DFT results

| Formula | Symmetry | System | Theory | Remark | Result |
|---|---|---|---|---|---|
| hexagonal SiC | P63mc, No. 186 | substitutional Hf on the Si site at the (6,2) double Shockley stacking fault on the (0001) plane, 4H polytype, Zhdanov numbers counted towards the Si face, charge 0 | HSE06 on r2SCAN geometries (VASP) | not checked against measurements | stacking-fault segregation energy (site closest to the fault plane, bulk k-site reference, negative if favorable) 0.202 eV; E_seg at the lowest-energy site near the fault (referenced to the cubic site in the bulk, negative means bound) 0.193 eV |
| cubic Ru | Fm-3m, No. 225 | Pb replacing Ru at the coherent twin interface with (111) twin plane | DFT (r2SCAN) | not checked against measurements; the reference site may not be converged | E_seg at the site nearest the fault plane, negative for binding 0.591 eV; segregation energy at the lowest-energy site near the fault (negative = bound) -0.042 eV |
| cubic Rh | Fm-3m, No. 225 | C in an interstitial site at the coherent twin boundary with (111) twin plane | PBEsol on r2SCAN geometries | not checked against measurements | defect–fault interaction energy at the energetically preferred fault site, negative if attractive 0.176 eV; segregation energy at the lowest-energy site near the fault (negative = bound) 0.019 eV |
| cubic Si | Fd-3m, No. 227 | N_Si at the (111) intrinsic stacking fault, charge +1 | PBEsol on rescaled r2SCAN geometries (VASP) | not checked against measurements | E_seg at the site nearest the fault plane, negative for binding 0.016 eV; segregation energy at the lowest-energy site near the fault (negative = bound) 0.000 eV |
| cubic GaSb | F-43m, No. 216 | C replacing Sb at the coherent twin interface with (111) twin plane, a rotation twin, charge -1 | PBEsol on r2SCAN geometries | not checked against measurements | dopant segregation energy at the site closest to the fault plane, taken from the side of the polar fault with the lower dopant energy, negative values meaning segregation is favored 0.050 eV; minimum segregation energy over sites near the planar fault, for the side of the polar fault on which the defect has the lower energy, negative if bound to the fault 0.003 eV |
| cubic Cu | Fm-3m, No. 225 | W substituting for Cu at the unstable stacking fault for 1/2[1-10] slip on (110) | RPBE on r2SCAN geometries | not checked against measurements | E_seg at the site nearest the fault plane, negative for binding 0.201 eV; segregation energy at the lowest-energy site near the fault (negative = bound) -0.053 eV |
| hexagonal ZnO | P63mc, No. 186 | Te_O at the (0001) I1 stacking fault, charge 0 | HSE06 on r2SCAN geometries | not checked against measurements | E_seg at the site nearest the fault plane, negative for binding -0.094 eV; segregation energy at the lowest-energy site near the fault (negative = bound) -0.111 eV |
| one hafnium atom incorporated on the cobalt sublattice of CoSi at 3.0 Å below the Co/Si-terminated (100) face | - | - | rev-vdW-DF2 | this method missed its lab check on pure metals | ΔE_seg (this site minus the equivalent site at 4.3 Å depth) -1.01 eV |
| hexagonal InN | P63mc, No. 186 | Sn replacing N at the I2 fault, (0001) plane,, charge -1 | PBEsol on r2SCAN geometries | not checked against measurements | dopant segregation energy at the site closest to the fault plane, taken from the side of the polar fault with the lower dopant energy, negative values meaning segregation is favored -0.120 eV |
| Al | Fm-3m | Re on Al's site at the coherent twin boundary on (111) | RPBE on rescaled r2SCAN geometries (VASP) | not checked against measurements; the reference site may not be converged | E_seg at the site nearest the fault plane, negative for binding -0.024 eV |
| hexagonal GaN | P63mc, No. 186 | Al_Ga at the (0001) I1 stacking fault, charge 0 | PBEsol on r2SCAN geometries | not checked against measurements | E_seg at the site nearest the fault plane, negative for binding -0.001 eV; segregation energy at the lowest-energy site near the fault (negative = bound) 0.000 eV |